DFT results

r²SCAN, for its lowest face run on B33 NiZr [Cmcm, orthorhombic] finished: surface energy γ = 1.65 J/m^2, work function = 3.64 eV